First-principles data

[LDA] Mo4IrRhCu2 [P4/mmm]: mean atomic volume = 13.7 Å³ per atom
[WC] BiPtSe [Pmn2₁, #31], applied [001]–[100] shear of +1.5%: electronic density of states near the Fermi level (within about 0.2 eV) = 0.530 states/eV per atom
[GGA-PBEsol] SnUO₄ [I4₁/amd, #141] (remark: without LO-TO splitting): maximum zone-center phonon frequency (no LO-TO splitting) = 665 cm-1
[HSEsol] Sc4PtNi2Ga [R-3m]: single-crystal elastic constant C33 = 193.7 GPa, single-crystal elastic constant C44 = 44.52 GPa, Voigt-Reuss-Hill Poisson ratio ν_VRH = 0.322, aggregate compressional wave velocity V_P = 5.143 km s⁻¹, speed of sound (shear waves, polycrystal) = 2.635 km s⁻¹, Debye temperature derived from elastic moduli = 344.6 K
[r²SCAN] Ga₄B₃N₇ [R3m, #160]: hole eff. mass (directional harmonic avg.) = 0.563 mₑ
[GGA-PBEsol] Ag₂Co₅Ir [Amm2, #38], -0.5% uniaxial deformation along [001]: maximum first-shell bond length around cobalt = 2.732 Å, average transverse strain = 0.197 %
[r2SCAN+D3(BJ)] H₂AlCl₅ [P1, #1]: mean atomic volume = 22.7 Å³ per atom
[GGA-PBEsol] PbBa₃S₄ [P4/mmm, #123]: hole eff. mass (directional harmonic avg.) = 0.306 mₑ
[r²SCAN] Al4NSb3 [Cm]: formation energy from the elements = -0.17 eV per atom
[r²SCAN] CuSrSF [P4/nmm, #129], uniaxially strained by -3.6% along [001], zero transverse strain (remark: doubtful): hole eff. mass (directional harmonic avg.) = 1.014 mₑ
[MS1] GaTaZrC [P-3m1, #164]: electronic density of states near the Fermi level (within about 0.2 eV) = 0.272 states/eV per atom
[r²SCAN] GaPdV [P6₃/mmc, #194] (remark: not the ground state; doubtful): formation energy from the elements = -0.33 eV per atom
[vdW-DF3-opt1] Zn2InSb2 [I4/mmm], +1.2% biaxial strain in the (110) plane: calculated bandgap = 0.00 eV
[BEEF-vdW] Ru₃NbTa [I4mm, #107]: calculated bandgap = 0.00 eV
[LDA] Ge4SSe2Te [Pm] (remark: doubtful: it includes the strain energy of another functional's geometry): formation energy from the elements = -0.17 eV per atom
[rev-vdW-DF2] PtVTiS₆ [Cm, #8], biaxially strained by -3% in the (010) plane: total magnetic moment per atom = 0.11 μB/atom